DFT results

According to derived from a search for surface states (r2SCAN), ZnInGaP4H4 [#7] has a share of the crystal's semilocal gap that the face keeps of 85 %.

According to r2SCAN+rVV10, RbTh2P3 [#164] has a volume of 29.5 Å³ per atom.

According to r2SCANh, Tl3BaSr8Nb12O39N [#6] (no spin) has an energy of formation of -2.96 eV per atom.

At the r2SCAN+rVV10 level, KTlIn2Se4 [#124] shows a bulk modulus of 30 GPa.

At the r2SCAN, quasi-harmonic to first order level, TiNb7N12 [#6] shows a mean linear thermal expansion at 300 K by r2SCAN of 6.7 10⁻⁶/K, a mean linear thermal expansion from 300 to 1000 K by r2SCAN of 8.1 10⁻⁶/K, a mean Grüneisen parameter at 300 K by r2SCAN of 2.06 and a thermal pressure coefficient at 300 K by r2SCAN of 6.18 MPa/K.

According to r2SCAN+rVV10, Cs2Hf15Al3Bi6 [P-3m1] has a net moment of 0.00 μB per atom.

At the hybrid DFT (HSE06) level, PbNd6O4(PO4)4 [P-1] shows an electronic permittivity of 3.36, a lowest optical vibration at Γ of 37 cm⁻¹ and a highest vibration at Γ, with the longitudinal shift of 1178 cm⁻¹.

According to DFT (r2SCAN), Ni6GeP2 [#189] has a shear modulus of 45 GPa and a Young's modulus of 126 GPa.

At the DFT (PBEsol) level, Sc3SbTe [#62] shows a volume of 23.3 Å³ per atom.

At the hybrid DFT (HSE06) level, K3NaSn2O6 [C2/m] shows a volume of 14.2 Å³ per atom.

At the DFT (r2SCAN) level, the inverse spinel nickel gallium oxide (001) surface [#74] shows an ionization potential of 7.71 eV.

At the DFT (r2SCAN) level, the (01-12) surface of Ra9Pd6O2 [R-3] shows a surface energy of 0.48 J/m².

According to DFT (r2SCAN), NaNiP [#129] has an energy of formation of -0.52 eV per atom.

According to hybrid DFT (HSE06), InAlSb2 [I-42d] has a computed band gap of 1.26 eV.

According to DFT (r2SCAN), the Zn9O8F2 (001) surface [#115] has a surface energy of 0.12 J/m².

According to DFT (r2SCAN), Ag7V8O24 [#5] has a volume of 14.5 Å³ per atom.

At the HSE06+D3 level, BaAgCuTe2 [#156] shows a computed least direct gap of 1.90 eV, a computed band gap with spin-orbit coupling of 1.53 eV, a density of 6.74 g/cm³ and an energy above competing phases of 95 meV/atom.

According to DFT (r2SCAN), TiTaCN [#186] has an energy of formation of -1.28 eV per atom.

According to DFT (r2SCAN), GeSi7 [#186] has an energy of formation of 0.02 eV per atom.

At the r2SCANh level, TlAl15Sn8O32 [#1] shows a net moment of 0.00 μB per atom.

At the DFT (r2SCAN) level, Zr20Sb12N3I [#162] (remark: with spin-orbit coupling) shows an energy above competing phases of 66 meV/atom.

According to r2SCANh, Ga15HfSn7IrO40 [P1] has a computed band gap of 1.70 eV.

At the DFT (r2SCAN) level, defect chalcopyrite zinc indium telluride shows an electronic permittivity by r2SCAN of 8.73.

At the r2SCAN+rVV10 level, CaWN2 [P63/mmc] shows a volume of 11.1 Å³ per atom.